{"formula": "diamond cubic Si", "sg": "Fd-3m", "case": "Ir on Si's site, charge 0, spin 1/2, about C3v symmetry, nucleus: Ir with 4 Si at 2.31 to 2.34 Å, part of the defect and with the most spin", "xc": "PBEsol on HSE06 geometries", "remark": "transition-metal guests' couplings missed their lab check; the orbital term is left out, and may be large; the isotropic part lacks core polarization", "axial ¹⁹³Ir hyperfine coupling b (A∥ = a + 2b) [MHz]": 17.5}